Al4In6P7NAs2 (#6) by r2SCAN => density ρ 4.278 g/cm3, mean nearest-neighbour distance 2.377 angstrom, unit cell dimension a 6.938 angstrom, unit cell dimension b 4.011 angstrom, cell length c 16.58 angstrom, ∠(a, c) of the conventional cell 97.87 degrees
Sn4Cd2Se5S (#65) by r2SCAN+rVV10 => density ρ 6.142 g/cm3, mean nearest-neighbour distance 2.756 angstrom, unit cell dimension a 5.919 angstrom, unit cell dimension b 17.39 angstrom, cell length c 5.918 angstrom, mean nearest-neighbour (NN) distance of sulfur for a coordination number of 6 2.875 angstrom
barium lead copper oxide BaPbCu4O4 (#119) by HSE06 => density ρ 6.909 g/cm3, mean nearest-neighbour distance 1.980 angstrom, unit cell dimension a 5.661 angstrom, mean nearest-neighbour (NN) distance of barium for a coordination number of 6 2.751 angstrom, mean nearest-neighbour (NN) distance of lead for a coordination number of 6 2.725 angstrom
Mn-Pd-Co-Ni compound MnPdCo5Ni (#38) by r2SCAN => density ρ 9.073 g/cm3, mean nearest-neighbour distance 2.460 angstrom, unit cell dimension a 4.188 angstrom, unit cell dimension b 5.012 angstrom, cell length c 8.975 angstrom, mean nearest-neighbour (NN) distance of nickel for a coordination number of 12 2.559 angstrom
Ta-Nb-Ni-Pt compound Ta3NbNi4Pt4 (#25) by PBEsol => density ρ 16.05 g/cm3, mean nearest-neighbour distance 2.644 angstrom, unit cell dimension a 3.711 angstrom, unit cell dimension b 8.212 angstrom, cell length c 5.606 angstrom, mean nearest-neighbour (NN) distance of niobium for a coordination number of 12 2.707 angstrom
Sr-Ca-Mg-Zn compound SrCa3MgZn3 (#69) by r2SCAN => density ρ 3.280 g/cm3, mean nearest-neighbour distance 3.226 angstrom, unit cell dimension a 10.69 angstrom, unit cell dimension b 10.73 angstrom, cell length c 15.12 angstrom, mean nearest-neighbour (NN) distance of strontium for a coordination number of 14 3.526 angstrom
Nb4Co3Rh (Fmm2) by r2SCAN => density ρ 9.364 g/cm3, mean nearest-neighbour distance 2.629 angstrom, unit cell dimension a 5.489 angstrom, unit cell dimension b 8.874 angstrom, cell length c 9.485 angstrom, mean nearest-neighbour (NN) distance of rhodium for a coordination number of 12 2.733 angstrom
Mn4AlZn3 (Im-3m) by PBEsol => density ρ 7.283 g/cm3, mean nearest-neighbour distance 2.540 angstrom, unit cell dimension a 5.867 angstrom, mean nearest-neighbour (NN) distance of aluminum for a coordination number of 8 2.540 angstrom, mean nearest-neighbour (NN) distance of zinc for a coordination number of 8 2.540 angstrom